Simulation summary

* WCoIr in Imma: DFT-r2SCAN (remark: doubtful: the cell and its end members may not have kept one structure) energy of mixing from WCo2 and WIr2 in the Fd-3m structure -120.6 meV/atom